According to r2SCAN on HSE06 geometries, the vacancy–Be complex (V_Ga–Be_Ga) in wurtzite GaN (charge -1, spin 3/2, about C1 symmetry, nucleus: Ga with 4 N at 1.93 to 1.96 Å, 1.93 Å from the atom with the most spin) has a nuclear quadrupole coupling constant (NQCC) of gallium-69 of -12.8 MHz and a Voronoi atomic spin population ρ of -0.006 electrons.